DFT results

According to PBE0, Mg on Hf's site next to interstitial H in monoclinic HfO2 in P21/c (remark: the host may rearrange around Mg_Hf–H_i(+1)) has a pairing energy (isolated defects minus complex) for (Mg_Hf–Hᵢ) (q = +1) from Mg_Hf (q = 0) + Hᵢ (q = +1) of 0.47 eV.
According to r2SCAN with HSE06 band edges, O vacancy in NaCa2IO6 in P21/c (site 4e at 0.18 0.17 0.45, in equilibrium with the phases into which the crystal would decompose) (remark: further charges may be stable) has a defect formation energy at the valence band maximum (q = +2) of -2.00 eV, a defect formation energy at the valence band maximum (q = +1) of -0.18 eV and a defect formation energy at the valence band maximum (q = 0) of 1.96 eV.
At the r2SCAN with HSE06 band edges level, S on F's site in BaGaF5 in P212121 (site 4a at 0.02 0.86 0.0) (remark: further charges may be stable) shows a (+3/+1) thermodynamic transition level above the valence band edge of 2.65 eV, a (+3/+1) thermodynamic transition level below the conduction band edge of 5.89 eV, a (+1/0) thermodynamic transition level above the valence band edge of 3.47 eV, a (+1/0) thermodynamic transition level below the conduction band edge of 5.07 eV, a (0/−1) thermodynamic transition level above the valence band edge of 4.29 eV and a (0/−1) thermodynamic transition level below the conduction band edge of 4.25 eV.
At the r2SCAN with HSE06 band edges level, F_S in CuInSiS₄ in I4̄, No. 82 shows a zero-phonon line for hole capture in charge state 0 of 1.69 eV, a Franck–Condon shift for hole capture at charge 0 of 0.62 eV, an average phonon energy for hole capture in charge state 0 of 24 meV, a crossing-point barrier for nonradiative multiphonon hole capture by the center in charge state 0 of 0.46 eV, a luminescence band maximum for radiative capture of a hole by the defect with charge 0 of 1.07 eV and a full width at half maximum of the emission band at 300 K for hole capture at charge 0 of 0.44 eV.
At the r2SCAN with HSE06 band edges level, Va_Dy in half-Heusler DyNiBi (remark: further charges may be stable) shows a N_unpaired (excluding 4f, q = -2) of 1 and a N_unpaired (excluding 4f, q = -3) of 0.00.
At the r²SCAN level, a random substitutional alloy of Zn₀.₆₂₉Sn₀.₃₇₁Se in F4̄3m, No. 216 (remark: The cell didn't keep the structure that is given, since its atoms moved up to 2.2 Å from their sites, so its values are those of a distorted form) shows a V/N of 26 Å³/atom.
According to HSE06, Va_Sb in double perovskite Ba₂DySbO₆ (remark: 4f levels left out) has a (+3/+2) thermodynamic transition level above the valence band edge of 1.17 eV, a (+3/+2) thermodynamic transition level below the conduction band edge of 4.47 eV, a (−1/−5) thermodynamic transition level above the valence band edge of 2.38 eV and a (−1/−5) thermodynamic transition level below the conduction band edge of 3.25 eV.
According to r2SCAN+rVV10 with HSE06 band edges, F_Se in PtTeSe₄ in C2/m, No. 12 (atomic position 4i: 0.13, 0, 0.35) has a (+1/−1) thermodynamic transition level above the valence band edge of 0.11 eV and a (+1/−1) thermodynamic transition level below the conduction band edge of 0.31 eV.
At the r2SCAN+rVV10 level, a (001) slab of Ge₄SeS₃ in P1̄, No. 2 (top layer 2 Ge, then SeS, from the bulk band edges) shows an ionization potential of 4.9 eV.
According to HSE06, a (101) slab of AgCuZnSiTe₄ in I4̄, No. 82 (top layer a half layer of Zn, then Te, from the bulk band edges) has an ionization potential of 5.3 eV.
At the r2SCAN with HSE06 band edges level, Ge on P's site in LaSiP3 in P21/c (site 4e at 0.16 0.06 0.46) shows a (+1/0) thermodynamic transition level above the valence band edge of 0.25 eV, a (+1/0) thermodynamic transition level below the conduction band edge of 1.02 eV, a (0/−1) thermodynamic transition level above the valence band edge of 0.45 eV and a (0/−1) thermodynamic transition level below the conduction band edge of 0.83 eV.
At the r2SCAN+rVV10 with HSE06 band edges level, As_Te in BiSiTe₃ in P3̄1m, No. 162 shows a (0/−1) thermodynamic transition level above the valence band edge of 0.02 eV and a (0/−1) thermodynamic transition level below the conduction band edge of 1.16 eV.